[rev-vdW-DF2] Ru(C2H5)Cl3* → RuCl3* + C2H5* on Al-terminated RuAl(100): breaking Ru-C bond distance at the TS = 3.51 angstrom, ν_imag of the transition state (magnitude, slab frozen) = 29 cm⁻¹, Bader charge on the adsorbate in the transition state (net) = -3.53 e, zero-point energy contribution to the forward activation barrier = -0.06 eV
[rev-vdW-DF2] reaction Ru(acac)(CO)2* → Ru(acac)(CO)* + CO* on Ru/Si-terminated CsCl-type RuSi(110), acac: acetylacetonate: breaking Ru-C bond distance at the TS = 2.72 angstrom, ν_imag of the transition state (magnitude, slab frozen) = 61 cm⁻¹, Bader charge on the adsorbate in the transition state (net) = -0.72 e, zero-point energy contribution to the forward activation barrier = -0.01 eV